[DFT-r2SCAN] Ir2TaIn (P4/mmm, tetragonal): real part of the dielectric function at 633 nm = 4.7, optical dielectric constant (imaginary part, 633 nm) = 29
[DFT-r2SCAN] manganese monogermanide (P6/mmm, hexagonal): average Bader charge of Mn = 0.32 e, average Bader charge of Ge = -0.32 e